Calculated properties

| compound | symmetry | case | method | remark | result | experimental value |
|---|---|---|---|---|---|---|
| NiPd2PtSi4 | Pm, monoclinic | - | PBE | - | near-Fermi-level density of states (DOS, window half-width ≈ 0.2 eV) 0.264 states/eV per atom | - |
| antiperovskite CCo3Zn | - | - | PBEsol | - | near-Fermi-level density of states (DOS, window half-width ≈ 0.2 eV) 0.822 states/eV per atom; near-E_F spin polarization -54.38 %; highest spin moment of any atom 0.363 Bohr magnetons | - |
| Ge2LaPd2 | I4/mmm, tetragonal | +3% uniaxial strain along [100], other dimensions held | r2SCAN | - | near-Fermi-level density of states (DOS, window half-width ≈ 0.2 eV) 0.520 states/eV per atom; strain energy 8.562 meV per atom; uniaxial stress σ (positive in tension) 4.784 GPa | - |
| Ge5C | I-4m2 | - | SCAN | - | near-Fermi-level density of states (DOS, window half-width ≈ 0.2 eV) 0.088 states/eV per atom | - |
| B2 AgZn | - | +2.25% shear strain between [001] and [110] | LDA+SOC | - | near-Fermi-level density of states (DOS, window half-width ≈ 0.2 eV) 0.242 states/eV per atom; average band velocity magnitude at E_F 14.14 10⁵ m/s | - |
| LiAg2Al | Fm-3m | - | PBE+D3(BJ) | - | near-Fermi-level density of states (DOS, window half-width ≈ 0.2 eV) 0.264 states/eV per atom; average band velocity magnitude at E_F 12.38 10⁵ m/s; isotropic shear modulus μ (Hill approximation) 40.70 GPa; Young's modulus (Voigt–Reuss–Hill average) 105.7 GPa; single-crystal elastic constant C11 114.0 GPa; single-crystal elastic constant C12 74.42 GPa | - |
| HfMoSi4Zr2 | Pmmm, orthorhombic | - | PBE | - | near-Fermi-level density of states (DOS, window half-width ≈ 0.2 eV) 0.575 states/eV per atom | - |
| AsGa3N2 | P3m1, trigonal | - | MS2 | - | near-Fermi-level density of states (DOS, window half-width ≈ 0.2 eV) 0.101 states/eV per atom | - |
| AuIrNi2 | Pmmm, orthorhombic | - | MS2 | - | near-Fermi-level density of states (DOS, window half-width ≈ 0.2 eV) 1.010 states/eV per atom; average band velocity magnitude at E_F 3.083 10⁵ m/s; near-E_F spin polarization -8.46 %; highest spin moment of any atom 0.682 Bohr magnetons | - |
| Pd | Fm-3m | - | r2SCAN+rVV10 | - | near-Fermi-level density of states (DOS, window half-width ≈ 0.2 eV) 2.053 states/eV per atom; average band velocity magnitude at E_F 2.923 10⁵ m/s; direction-averaged Drude plasma frequency 7.364 eV; ρ_0λ averaged over transport directions 4.393 10⁻¹⁶ Ω m² | plasma energy = 5.67 eV (from infrared Drude fit, optical) |
| LiBe2SiGe | P4/nmm | -0.5% biaxial strain in the (001) plane | PBEsol | doubtful | near-Fermi-level density of states (DOS, window half-width ≈ 0.2 eV) 0.201 states/eV per atom | - |
| CGe3Si2 | Imm2, orthorhombic | -1.5% uniaxial strain along [001] | GFN1-xTB (tight binding) | - | near-Fermi-level density of states (DOS, window half-width ≈ 0.2 eV) 0.028 states/eV per atom; strain energy 1.171 meV per atom; uniaxial stress σ (positive in tension) -1.295 GPa | - |
| Mo2RhPtAl4 | R-3m | at 12 GPa | PBE | - | near-Fermi-level density of states (DOS, window half-width ≈ 0.2 eV) 1.153 states/eV per atom; highest spin moment of any atom 0.354 Bohr magnetons | - |
| B2Co2La | I4/mmm, tetragonal | - | PBEsol | - | near-Fermi-level density of states (DOS, window half-width ≈ 0.2 eV) 0.429 states/eV per atom | - |
| B3 hafnium nitride | - | +2% biaxial strain in the (110) plane | PBEsol | - | near-Fermi-level density of states (DOS, window half-width ≈ 0.2 eV) 0.329 states/eV per atom; average band velocity magnitude at E_F 7.340 10⁵ m/s; strain energy 12.03 meV per atom; average in-plane stress (tensile positive) 6.920 GPa | - |
| ZrVSi2 | Pmc21 | - | PBE+rVV10L | - | near-Fermi-level density of states (DOS, window half-width ≈ 0.2 eV) 0.641 states/eV per atom | - |
| Se4SnTa | - | freestanding sheet, +2.4% biaxial strain in its plane | PBEsol | - | near-Fermi-level density of states (DOS, window half-width ≈ 0.2 eV) 0.283 states/eV per atom; strain energy 9.986 meV per atom; average in-plane stress (tensile positive) 1.669 N/m | - |
| WN | I4/mmm | - | PBE | - | near-Fermi-level density of states (DOS, window half-width ≈ 0.2 eV) 0.397 states/eV per atom; average band velocity magnitude at E_F 3.583 10⁵ m/s | - |
| CrMoSi2 | P21, monoclinic | -2.4% biaxial strain in the (001) plane | r2SCAN | - | near-Fermi-level density of states (DOS, window half-width ≈ 0.2 eV) 0.492 states/eV per atom; near-E_F spin polarization 18.98 % | - |
| ZrW3Si4 | Pmm2 | - | BLYP | - | near-Fermi-level density of states (DOS, window half-width ≈ 0.2 eV) 0.421 states/eV per atom | - |
| Ta | Fm-3m | - | WC | - | near-Fermi-level density of states (DOS, window half-width ≈ 0.2 eV) 1.244 states/eV per atom; average band velocity magnitude at E_F 5.511 10⁵ m/s | - |
| TaW3N4 | Amm2 | -1% biaxial strain in the (001) plane | r2SCAN | - | near-Fermi-level density of states (DOS, window half-width ≈ 0.2 eV) 0.438 states/eV per atom; strain energy 5.381 meV per atom; average in-plane stress (tensile positive) -8.331 GPa | - |
| CrIP | P-6m2, hexagonal | on the lattice of MoPI | rev-vdW-DF2 | - | near-Fermi-level density of states (DOS, window half-width ≈ 0.2 eV) 0.637 states/eV per atom; near-E_F spin polarization 58.41 %; highest spin moment of any atom 3.582 Bohr magnetons | - |
| SbSmTe | P4/nmm, tetragonal | +0.75% shear strain between [110] and [001] | WC | - | near-Fermi-level density of states (DOS, window half-width ≈ 0.2 eV) 2.691 states/eV per atom; near-E_F spin polarization 81.98 %; highest spin moment of any atom 5.455 Bohr magnetons | - |
| CoFeNiPt | Pmmm, orthorhombic | - | PBE | - | near-Fermi-level density of states (DOS, window half-width ≈ 0.2 eV) 0.700 states/eV per atom; average band velocity magnitude at E_F 3.406 10⁵ m/s; near-E_F spin polarization -49.55 %; highest spin moment of any atom 2.907 Bohr magnetons | - |
| IrW5 | Cmmm, orthorhombic | at 7.5 GPa | r2SCAN | - | near-Fermi-level density of states (DOS, window half-width ≈ 0.2 eV) 0.769 states/eV per atom | - |
| Al2CoCu | Cmme, orthorhombic | - | PBE | - | near-Fermi-level density of states (DOS, window half-width ≈ 0.2 eV) 0.117 states/eV per atom | - |
| VCoSi4 | R-3m | - | PBEsol | - | near-Fermi-level density of states (DOS, window half-width ≈ 0.2 eV) 0.451 states/eV per atom | - |
| CoHfNi2Si4 | Pm, monoclinic | +1% uniaxial strain along [100] | LAK | - | near-Fermi-level density of states (DOS, window half-width ≈ 0.2 eV) 0.401 states/eV per atom | - |
| GeInSbSe4 | I-4m2, tetragonal | on the lattice of GeBiSbSe4 | PBEsol | doubtful | near-Fermi-level density of states (DOS, window half-width ≈ 0.2 eV) 0.243 states/eV per atom | - |
| B2HfTi | Pmc21, orthorhombic | -4.5% biaxial strain in the (001) plane, other dimensions held | LAK | - | near-Fermi-level density of states (DOS, window half-width ≈ 0.2 eV) 0.388 states/eV per atom | - |
| SSeTe2Zn4 | P2/m, monoclinic | - | PBE | doubtful | near-Fermi-level density of states (DOS, window half-width ≈ 0.2 eV) 0.267 states/eV per atom | - |